First-principles data

amorphous InGaZnO4, Zn atom (bonded to 5 O; 3.93 Å from the defect) at interstitial H (charge +1; as a hydroxyl; nearest metals Zn at 2.2 Å, In at 2.6 Å, Ga at 2.7 Å, In at 2.8 Å and Ga at 2.9 Å); LAK on r2SCAN geometries (remark: such values missed their lab check; a learned potential made the glass); electric quadrupole interaction constant C_Q(⁶⁷Zn): 19.1 MHz
amorphous oxide with a metal composition of In:Ga:Zn = 1:3:6, Zn atom (bonded to 3 O; to 4 O without the defect; 3.45 Å from the defect) at interstitial H (charge -1; as a hydroxyl; nearest metals Zn at 2.4 Å, Zn at 2.4 Å, In at 2.6 Å, Zn at 2.7 Å and Zn at 2.7 Å); LAK on r2SCAN geometries (remark: such values missed their lab check; a learned potential made the glass; metals trap two of the electrons, and in HSE06 such forms are almost never as stable as charge +1); electric quadrupole interaction constant C_Q(⁶⁷Zn): 14.5 MHz